At the HSE06+D3 level, a 2D sheet of monoclinic Pt3 S4 Se4 V1 (No. 6) (1L) (remark: doubtful) shows an electron affinity (EA) of 5.03 eV.
According to vdW-DF3-opt1, the (11-20) surface of rhombohedral scandium telluride Sc2Te3 (No. 148) (slab thickness = 10.6 Å) has an electron affinity (EA) of 5.04 eV.